Calculated properties

r2SCAN with HSE06's shift gives amorphous Si69Ca31 oxynitride with 66% N (remark: a learned potential made the glass) a calculated Tauc bandgap Eg of 4.97 eV and a refractive index at 633 nm of 1.902.
r2SCAN+rVV10 gives Mg-Zn-Sn-In-O glass (cation ratio Mg:Zn:Sn:In = 30:30:23:17) (remark: a learned potential made the glass) a density of 5.572 g/cm3, a modulus of elasticity of 116 GPa, an avg. CN of cations of 4.99, a mean nearest-neighbour bond distance of 2.053 Å and a formation energy of -2.01 eV per atom.
r2SCAN+rVV10 predicts that Si-B-P-O glass (cation ratio Si:B:P = 40:30:30) (remark: a learned potential made the glass) has a density of 2.270 g/cm3, a modulus of elasticity of 53.3 GPa, an avg. CN of cations of 3.81, a mean nearest-neighbour bond distance of 1.535 Å and a formation energy of -2.60 eV per atom.
r2SCAN with HSE06's shift predicts that ITZO glass (In:Zn:Sn = 45:36:19) (remark: a learned potential made the glass) has a refractive index at 633 nm of 2.110.
r2SCAN gives La-Zr-O glass (cation ratio La:Zr = 90:10) (remark: a learned potential made the glass) a static dielectric constant ε0 of 25.6.
r2SCAN+rVV10 predicts that amorphous Zn36Ga32Sn25Ge7 oxide (remark: a learned potential made the glass) has a density of 5.741 g/cm3, a modulus of elasticity of 108 GPa, an avg. CN of cations of 4.86, a mean nearest-neighbour bond distance of 1.972 Å and a formation energy of -1.78 eV per atom.
r2SCAN with HSE06's shift gives As-Se-P-Sb glass (38 at.% Se, 7 at.% P and 5 at.% Sb, balance As) (remark: a learned potential made the glass) a refractive index at 1550 nm of 3.360.
r2SCAN with HSE06's shift predicts that Ge-Te-Se glass (28 at.% Te and 25 at.% Se, balance Ge) (remark: a learned potential made the glass) has a refractive index at 1550 nm of 4.136.
r2SCAN gives IZO glass (In:Zn = 61:39) (remark: a learned potential made the glass) a static dielectric constant ε0 of 14.2.
r2SCAN with HSE06's shift predicts that Si-Al-Ti-B-O glass (cation ratio Si:Al:Ti:B = 75:10:9:6) (remark: a learned potential made the glass) has a calculated Tauc bandgap Eg of 4.85 eV and a refractive index at 633 nm of 1.535.
r2SCAN with HSE06's shift predicts that amorphous Ge42P14Te44 (remark: a learned potential made the glass; this method failed a lab check: Tauc gap, between like materials) has a calculated Tauc bandgap Eg of 0.314 eV.
r2SCAN predicts that Lu-Ta-O glass (cation ratio Lu:Ta = 50:50) (remark: a learned potential made the glass) has a static dielectric constant ε0 of 16.3.
r2SCAN with HSE06's shift gives Sb-Te-Se-S glass (27 at.% Te, 15 at.% Se and 10 at.% S, balance Sb) (remark: a learned potential made the glass; this method failed a lab check: Tauc gap, between like materials) a calculated Tauc bandgap Eg of 0.703 eV.
r2SCAN gives Si-Ta-Y-O glass (cation ratio Si:Ta:Y = 35:33:32) (remark: a learned potential made the glass) a formation energy of -3.199 eV per atom.
r2SCAN+D3 gives amorphous Ga10Si8Se69.7Te12.3 (remark: a learned potential made the glass) a formation energy of -0.187 eV per atom.
r2SCAN predicts that amorphous Ga19Hf18Ti5Te58 oxide (remark: a learned potential made the glass) has a static dielectric constant ε0 of 15.9.